Simulation summary

| Crystal | Symmetry | System | Functional | Remark | Result |
|---|---|---|---|---|---|
| monoclinic HfO2 | P21/c | C–Sc complex (CO–ScHf), charge +2, spin 1/2, on the O site with 3 Hf at a mean 2.08 Å, about C1 symmetry, nucleus: Hf with 6 O at 2.07 to 2.20 Å and 1 C at 2.29 Å, 2.29 Å from the atom with the most spin | PBEsol on HSE06 geometries | - | spin density integrated over the atom's Voronoi cell 0.100 electrons |
| H3PO4-promoted Si–N bond cleavage by H2O in aqueous solution at a SiF-NH corner of the silicon nitride model cage Si4(NH)6 (H on the other corners) | - | 3 extra explicit H2O, [etchant] = 1 M, associative pathway | r2SCAN-D4/SMD//B3LYP-D4 | this method missed its lab check | ΔG(IM2) relative to isolated reactants (adduct, T = 25 °C) -29.0 kJ/mol |
| a-SiO2 surface at a coverage of 4.1 OH/nm² | - | loss peak (mostly the bend of OH bonded to Si) in the infrared difference spectrum (after less before, reacting groups only, field normal to the surface, 20 cm-1 line width) of the step O-H* + O-Ru(EtCp)* → (O)2Ru* + EtCpH (earlier: Ru(EtCp)(dmpd) binds at O-H and loses dmpd as Hdmpd; dmpd = 2,4-dimethylpentadienyl), supercell cross-section 1.5 nm² | r2SCAN+rVV10 | such values missed their lab check in r2SCAN+rVV10; one small patch, and a learned potential made the glass; the product may have lower forms | vibrational frequency in the harmonic approximation 1171 cm^-1 |
| vitreous As2Se3 | - | reaction As-Se + NH3 → As-NH2 + H-Se of one molecule with one As-Se bond, single typical site: bond length 2.5 Å, As under attack with 3 Se neighbors, departing Se with 2 As neighbors and a bond angle of 88° | PBE0-D3(BJ) on r2SCAN+rVV10 geometries | barely checked against measurements; a learned potential made the glass; probably about 0.2 eV too low, to judge by coupled cluster on molecules; the attacked bond doesn't fully break | TS energy (relative to the isolated molecule and bare glass) 1.34 eV; transition-state energy above the molecule's lowest state beside the bond 1.42 eV |
| orthorhombic antipolar Hf0.5Zr0.5O2 (space group No. 61, Pbca) containing yttrium on 12.5% of its cation sites and charge-balancing oxygen vacancies on 3.12% of its O sites | - | polar-phase (111) in-plane lattice, ε∥ = +2%, this phase in its lowest-energy epitaxial orientation, single quasirandom Hf14Zr14Y4O62 supercell | r2SCAN+rVV10 | not checked against measurements | minimum pseudocubic lattice parameter 5.109 Å; intermediate pseudo-cubic cell parameter 5.167 Å; longest pseudocubic lattice constant 5.273 Å |
| GaN(0001) with three F for every four top Ga atoms | - | etch step *GaF + *N + HF(g) + HF(g) → *GaF-F + *N-H + HF(g), where F is shared with Ga (HF splitting its H-F bond over GaF and N, with a second HF as the proton's relay), N site with initial N–Ga bond lengths of 1.95, 1.97, 1.98 and 1.99 Å, cell area 1.05 nm² | r2SCAN+rVV10 | other bonds change too; the polar slab has an unscreened field | d(Ga–F) of the new bond in the product 2.01 Å; d(N–H) of the new bond in the product 1.01 Å |
| an S vacancy with added F near the interface of amorphous HfO2 on monolayer MoS2 | - | 1.5 Å into the monolayer MoS2 from interface 1 | HSE06+D3(BJ) | one site in one model; not checked against measurements | binding energy of F relative to a free F atom (positive if bound), charge state +1 before and after binding 5.42 eV; binding energy of F relative to a free F atom (positive if bound), charge state 0 before and after binding 4.33 eV; binding energy of F relative to a free F atom (positive if bound), charge state -2 before and after binding 3.28 eV; energy released on binding a free F atom, Fermi level at the valence band maximum of monolayer MoS2 5.42 eV; energy released on binding a free F atom, Fermi level at the middle of the monolayer MoS2 band gap 4.55 eV; binding energy (positive if bound) relative to a free F atom, Fermi level at the CBM of monolayer MoS2 3.61 eV |
| GaAs(110) surface without adsorbates | - | reaction Sb(CH3)3(g) → Sb(CH3)2* + CH3* (dissociative adsorption; Sb(CH3)2 goes to the As atom and CH3 to the Ga atom) at two bonded surface atoms (bare Ga and bare As), periodic surface cell, 1.35 nm² | r2SCAN+rVV10 | - | new Sb-As bond length in the product 2.65 Å; new C-Ga bond length in the product 1.97 Å |
| decomposition of HCOOH* to COOH* + H* over Ir(111) in the presence of coadsorbed cyclopentadienyl (Cp) at 1.9 nm⁻² | - | cell cross-section 1.61 nm^2 | RPBE//rev-vdW-DF2 | the layer has a lower arrangement that the search missed; the clean surface's cell may differ in width | transition-state energy relative to that on the clean surface, both referenced to the gas phase -0.15 eV |
| reaction C6H6* → cyclo[CCHCHCHCHCH]* + H* on Si/Ti-terminated C54-TiSi2(131) (axes a < b < c) | - | - | optB88-vdW//rev-vdW-DF2 | not checked against measurements | reaction energy with each species adsorbed separately 0.15 eV |
| ZnTe | F-43m | Sb-for-Zn substitution (SbZn), M_tot = 1 μ_B at q = +2, M_tot = 0 μ_B at q = +1 | DD-r2SCAN | such values missed their lab check | vertical photoluminescence energy for electron capture at charge +2 2.10 eV; vertical optical ionization energy, electron to the conduction band, initial charge state +1 2.47 eV; vertical optical transition energy for hole ionization at q = +2 0.39 eV |
| hafnon (HfSiO4) | - | P–Ti complex (PSi–TiHf), charge -2, spin 1/2, about C1 symmetry, nucleus: Hf with 8 O at 2.10 to 2.30 Å, 3.65 Å from the atom with the most spin | DD-PBE0 on HSE06 geometries | - | spin density integrated over the atom's Voronoi cell 0.003 electrons |
| amorphous multicomponent oxide with In, Ga and Zn cations in a mole ratio of 1:2:1 | - | Ga atom (neighbours O at 1.87, 1.88, 1.90 and 2.02 Å; nearest metal Zn at 2.83 Å; 1.85 Å from the defect) at an O vacancy with one H 3.7 Å away (charge 0; as H on metal; the missing O was bonded to 1 In and 2 Ga; the metals nearest to the vacant site are In at 1.7 Å, Ga at 1.8 Å, In at 2.7 Å, Ga at 2.8 Å and Ga at 3.2 Å) | HSE06 on r2SCAN geometries | not checked against measurements; a learned potential made the glass; it may ionize in a larger cell; this method's Ga and In couplings were 30 to 70% too small in two measured radicals; the isotropic part lacks core polarization; this form is never the stable one in HSE06 | isotropic hyperfine coupling a_iso of gallium-69 885 MHz; principal ⁶⁹Ga hyperfine coupling constant of smallest magnitude 853 MHz; gallium-69 principal hyperfine parameter A of intermediate magnitude 857 MHz; ⁶⁹Ga HFC tensor principal value of greatest magnitude 944 MHz |
| α-Al2O3 | - | interstitial Au atom (Au(i)), charge 0, spin 1/2, about C1 symmetry, nucleus: O with 4 Al at 1.84 to 2.10 Å, 2.68 Å from the atom with the most spin | PBEsol on HSE06 geometries | this charge is never the stable one | ¹⁷O isotropic hyperfine coupling constant -43.2 MHz; ¹⁷O anisotropic HFCC A_aniso (A∥ = A_iso + 2A_aniso) -3.51 MHz; ¹⁷O CQ 2.02 MHz; spin density integrated over the atom's Voronoi cell 0.027 electrons |
| H2 adsorbed on the Al/Ru termination of RuAl(110) | - | - | detailed balance with unit sticking on RPBE//rev-vdW-DF2 | the same calculation in rev-vdW-DF2 missed its lab check on binding energies | log10 k_des (s⁻¹) at 200 °C 8.7; log10 k_des (s⁻¹) at 300 °C 9.7; log10 k_des (s⁻¹) at 400 °C 10.4 |
| Nb2N | P-31m | Sc-for-Nb substitution (ScNb) | r2SCAN | - | net Bader charge of scandium 1.50 e; Sc magnetic moment 0 Bohr magnetons; defect relaxation volume 1.4 Å^3; shortest scandium-nitrogen distance 2.19 Å |
| MoO2Cl2/HCOOH thermal ALD process for Mo on Mo(111) | - | doses: 10 Pa for 2 s then 100 Pa for 10 s, with 5 s purges | a mean-field microkinetic model on RPBE//rev-vdW-DF2 (worse than guessing on published processes) | this model missed its lab check; a real surface may go on oxidising; etching; that may be false, as this functional puts deposition too far uphill; etching may be this functional's error | net Mo growth per cycle at 400 °C -0.31 atoms/nm² |
| amorphous In-Zn oxide (In:Zn = 1:2) | - | O atom (bonded to 4 In; 2.74 Å from the defect) at interstitial H (charge +1; as a hydroxyl; nearest metals In at 2.5 Å, In at 2.5 Å, In at 2.6 Å, In at 2.7 Å and In at 3.5 Å) | LAK on r2SCAN geometries | such values missed their lab check; a learned potential made the glass; includes a lasting rearrangement of the glass | oxygen-17 quadrupolar coupling C_Q -1.71 MHz |
| CdS | P63mc | wurtzite-type, sheared along [-12-10] on (10-10) with the remaining stresses relaxed to zero | PBEsol | - | true shear stress τ at γ = 21% 2.63 GPa; true shear stress τ at γ = 24.5% 2.75 GPa; true shear stress τ at γ = 28% 2.72 GPa; true shear stress τ at γ = 31.5% 2.53 GPa |
| organosilicate glass (SiCOH) with CH2 as a quarter of its bridges (modelled as Si32C16O48H32) | - | reaction Si-C + H2S → Si-SH + H-C of one molecule with one Si-C bond, at one 1.9 Å bond picked for a low product, with the attacked Si bonded to 1 O and 3 C, and the leaving C to 2 H and 2 Si at angles of 108°, 109° and 117° to the bond | rev-vdW-DF2 on r2SCAN+rVV10 geometries | barely checked against measurements; the glass is a bond-switching model; probably about 0.2 eV too low, to judge by coupled cluster on molecules | TS energy (relative to the isolated molecule and bare glass) 2.39 eV; transition-state energy above the molecule's lowest state beside the bond 2.40 eV |
| Mo3Si | Pm-3n | Cr3Si prototype, [100] tensile loading, all other stresses zero | r2SCAN | past the first instability in r2SCAN | transverse strain along [010] at 20% tensile strain -3.6 %; transverse strain along [010] at 22.5% tensile strain -4.0 %; transverse strain along [010] at 25% tensile strain -4.3 %; transverse strain along [010] at 27.5% tensile strain -4.6 %; transverse strain along [010] at 30% tensile strain -4.9 %; transverse strain along [010] at 32.5% tensile strain -5.2 % |
| B4 ZnO | - | Os-for-Zn substitution (OsZn), ground-state structure at each charge state q | DD-r2SCAN | not checked against measurements | lowest principal value of the elastic dipole tensor for q = +3, EF = E_VBM (positive = expansive) 11.8 eV; second-largest principal value of the elastic dipole tensor Pij at q = +3 with the Fermi level at the valence band edge (positive sign for expansion) 19.2 eV; P1 in the +3 charge state for EF = Ev (elastic dipole principal values ordered P1 ≥ P2 ≥ P3, positive for dilatation of the crystal) 19.6 eV |
| 3R-MoS2 | - | interstitial Au atom (Au(i)) | r2SCAN+rVV10 | - | Q_Bader(Au), q = +1 0.25 e; Q_Bader(Au), q = 0 0.31 e |
| Hf on Si's site near the interface of HfO2 on Si(001) | - | 8.1 Å into the Si from interface 2, the lower (001) face of Si against HfO2, at a site bonded to 4 Si | HISS | one site in one model; one charge is only metastable; includes a wider rearrangement of the stack; its depth differs with its charge | (+1/0) charge transition level above the Si VBM -0.30 eV |
| Mg/Ge co-doped zinc-blende GaN (8.33% Mg and 8.33% Ge, as fractions of cation sites) | - | zero external stress, random alloy modelled by one Ga40Mg4Ge4N48 SQS | HSE06 on r2SCAN+rVV10 geometries | not checked against measurements | valence-band maximum relative to that of the wurtzite phase, aligned at the anions 0.02 eV; CBO with respect to the wurtzite phase (anion-aligned, positive if higher than in wurtzite) -0.09 eV |
| bare Ag(111) | - | ordered monolayer of the carboxylic acid C12H25NO2 (R-COOH → RCOO* + ½ H2, R = 11-aminoundecyl), 4.63 molecules per nm², 1 per cell | r2SCAN+rVV10 on rev-vdW-DF2 geometries | not checked against measurements | reaction energy per molecule relative to the uncoated surface and gas-phase molecules (negative = favorable) -1.42 eV; bare-substrate work function 4.53 eV |
| amorphous-phase Ga2O3 | - | H atom (neighbours Ga at 1.51 Å (which has 3 O); nearest O at 2.29 and 2.63 Å) at an O vacancy holding one H (charge +1; as H on metal; the missing O was bonded to 3 Ga; nearest metals Ga at 1.6 Å, Ga at 2.8 Å, Ga at 3.0 Å, Ga at 3.1 Å and Ga at 3.3 Å) | HSE06 on r2SCAN geometries | such values missed their lab check, which had only other elements; a learned potential made the glass | C_Q(²H) 0.092 MHz; quadrupole asymmetry parameter η 0.07 |
| 4H-SiC | - | Ag-for-Si substitution (AgSi), 4H polytype, charge 0, spin 3/2, on the hexagonal site of Si, about C3v symmetry, nucleus: Si with 4 C at 1.88 to 1.89 Å, 6.18 Å from the atom with the most spin, mean of 3 alike | HSE06 | - | spin density integrated over the atom's Voronoi cell 0.004 electrons; p-projected spin magnetization within the atom's PAW sphere 0.002 electrons; d-orbital spin population in the atom's PAW sphere 0.001 electrons |
| ScAl | Pm-3m | free-standing (110) slab, 1.19 nm thick,, 5-atomic-layer-thick film | PBEsol on rescaled r2SCAN geometries | - | Fermi-level DOS per atom 0.585 states/(eV atom) |
| SnSSe (S-Sn-Se from the bottom) on HfSe2 bilayer in AbC AbC stacking | - | sites labeled bottom to top, uppercase for anions and lowercase for cations, strained to the same lattice parameter | rev-vdW-DF2 with spin-orbit coupling | not checked against measurements; rough, as the gap is nearly or fully closed | calculated Eg 0.04 eV |
| a-InGaO (In:Ga = 1:2) | - | O atom (bonded to 2 In and 2 Ga; 3.36 Å from the defect) at interstitial H (charge +1; as a hydroxyl; nearest metals Ga at 2.4 Å, In at 2.6 Å, In at 2.7 Å, In at 2.9 Å and Ga at 3.1 Å) | HSE06 on r2SCAN geometries | such values missed their lab check; a learned potential made the glass | oxygen-17 quadrupolar coupling C_Q 5.12 MHz |
| TiB2 | P6/mmm | Sn-for-Ti substitution (SnTi), chemical-potential range limited by precipitation of the pure elements or by vacancies forming spontaneously, without other compounds as competing phases | RPBE on r2SCAN geometries | not checked against measurements; may not be converged with the cell's size | Sn impurity formation energy in the Ti-rich limit, referenced to bulk Sn 7.50 eV; Sn impurity formation energy in the B-rich limit, referenced to bulk Sn 4.39 eV |